DFT results

DFT (r2SCAN) gives the Ta<sub>Hf</sub>–Ba<sub>Hf</sub> complex in monoclinic hafnium dioxide (q = -1) a Bader charge of Hf (one atom 4.4 Å from the defect's centre) of 2.64 e and a Bader charge of O (one atom 5.8 Å from the defect's centre) of -1.28 e.